First-principles data

Compound	Space group	System	Method	Result
HfAgGe	I4/mmm	neutral Ag antisite on the Ge site, 30-atom cell	DFT-PBEsol	DOS within ~0.4 eV of E_F 0.363 states/eV per atom
ordered In0.625Sc0.375N	Cmm2	-	PW91	calculated maximum bandgap in the neighbourhood of the Fermi energy 1.078 eV; calculated energy gap between occupied and unoccupied states 1.078 eV
SrAgSeF(100) slab	P4/nmm	6.3 Å film	DFT-PBEsol	E_vac − E_VBM 3.70 eV
SnSi2CGe2	P3m1	substitutional N on the C site, 1 in 4	PET-OMAD-S (machine-learned potential)	substitutional energy -0.82 eV